First-principles data

Cd4S2TeSe (P1)
functional: DFT (LDA)
remark: doubtful: it includes the strain energy of another functional's geometry
ΔE relative to the Pm ordered structure (46% unlike pairs): 5.305 meV per atom